First-principles data

DFT (r2SCAN) run on Pd8Au (I4/mmm), neutral Pd vacancy (next to 2 Au and 10 Pd), 27-atom cell, Au-rich finished: defect formation enthalpy ΔHf = 1.19 eV
GAM run on ScSnO₂ (R3̄m), neutral tin self-interstitial, 28-atom supercell, elemental reference states (remark: doubtful: it includes the strain energy of another functional's geometry) finished: defect formation enthalpy ΔHf = 5.42 eV
DFT (PBEsol) run on La2BiSbTe2 (P-4m2), neutral Bi-on-La antisite, 24-atom cell, from the pure elements finished: defect formation enthalpy ΔHf = 4.06 eV
hybrid DFT (HSE06) run on Ti3Pd4 (R-3), neutral Ti-on-Pd antisite (14-fold site), 28-atom cell, Pd-rich (remark: doubtful: it includes the strain energy of another functional's geometry) finished: defect formation enthalpy ΔHf = 2.95 eV